Sn<sub>2</sub>MgSc (P4/mmm, #123) | phonons alone in r2SCAN, at 300 K | electron mean free path λ at room temperature (r2SCAN) 5.5 nm
ZrOS (P213) | r2SCAN | ε<sub>∞</sub> 7.02 | lowest optical phonon frequency at Γ 142 cm^-1 | top of the phonon spectrum at Γ with the LO–TO correction applied 625 cm^-1 | mean infrared-active phonon frequency 272 cm^-1
PdKH<sub>4</sub> (Cmcm, #63) | r2SCAN+rVV10 | net magnetization 0.00 Bohr magnetons per atom
Ga<sub>6</sub>CdMgEr<sub>2</sub> (Imm2, #44) | r2SCAN (remark: 4f moments left out) | net magnetization 0.00 Bohr magnetons per atom
NaBF<sub>4</sub> (I4<sub>1</sub>/a, #88) | r2SCAN | electronic part of the relative permittivity at the r²SCAN level 1.82
Be<sub>3</sub>SiAs<sub>2</sub>Se<sub>2</sub> (P-4m2, #115) | r2SCAN | enthalpy of formation -0.60 eV per atom
Nb<sub>4</sub>BCS<sub>2</sub> (P-3m1, #164) | r2SCAN | net magnetization 0.00 Bohr magnetons per atom
InI (Cmcm) | r2SCAN+rVV10 | volumetric mass density 5.58 g/cm3 | cohesive energy per atom 2.57 eV per atom; vs observed: density 5.31 g/cm³ (orthorhombic, 298 K), cohesive energy 2.35 eV per atom
CsPaF6 (R-3) | r2SCAN | enthalpy of formation -3.87 eV per atom
BaCdO2 (Cmcm) | QSGW with the vertex | quasiparticle band gap from QSGW including vertex corrections 3.49 eV | lowest direct QP bandgap (QSGW incl. vertex correction) 3.79 eV
SnRbCsF<sub>4</sub> (Pnma, #62) | r2SCAN+rVV10 | net magnetization 0.00 Bohr magnetons per atom
NiScP (P-6m2, #187) | r2SCAN | enthalpy of formation -1.26 eV per atom
IrSn (P-62m) | r2SCAN | net magnetization 0.00 Bohr magnetons per atom
SrLuPd (P-62m) | r2SCAN | enthalpy of formation -0.44 eV per atom
LuRbF<sub>4</sub> (P4/mbm, #127) | r2SCAN | ε<sub>∞</sub> 2.04 | lowest optical phonon frequency at Γ -83 cm^-1 | top of the phonon spectrum at Γ with the LO–TO correction applied 581 cm^-1
Ru2BeSi (Fm-3m) | isotropic Eliashberg theory in r2SCAN | r2SCAN-based critical temperature within the isotropic Migdal–Eliashberg formalism 0.9 K
Ca2(O2)F2 (P-3m1), gap: HSE06, wavelength: 589, thickness: 500 | r2SCAN with independent particles and HSE06's gap, where absorption reaches 1 per μm | photon energy at α = 1 × 10⁴ cm⁻¹ 5.56 eV
FeCaLiAs<sub>2</sub> (P2/m, #10) | r2SCAN | conduction-band effective mass 1.58 m₀
BaCN<sub>2</sub> (Pnma, #62) | r2SCAN+rVV10 | enthalpy of formation -0.97 eV per atom; vs observed: BaCN2 (phase not stated): formation enthalpy -63.6 kcal/mol (298 K)
hexagonal TiB<sub>2</sub> | r2SCAN | volumetric mass density 4.52 g/cm3 | energy relative to the most stable decomposition products -258 meV per atom | cohesive energy per atom 6.80 eV per atom | DOS at E<sub>F</sub> 0.12 per eV per atom; vs observed: density 4.45 g/cm³ (ceramic), cohesive energy 1860 kJ/mol
YScS2 (P-6m2) | r2SCAN | ω<sub>log</sub> (r2SCAN) 20.7 meV | λ<sub>ep</sub>⟨(ħω)²⟩ with the r²SCAN functional 173 meV²
Tl<sub>5</sub>S<sub>2</sub>I (I4/mcm, #140) | r2SCAN | net magnetization 0.00 Bohr magnetons per atom
Bi<sub>5</sub>La<sub>3</sub>Li (P6<sub>3</sub>/mcm, #193) | PBEsol | enthalpy of formation -0.79 eV per atom
TeO<sub>2</sub> (P3<sub>1</sub>21, #152) | DD-r2SCANH with spin-orbit coupling | offset of the lowest direct gap above the band gap computed with DD-r²SCANH 0.15 eV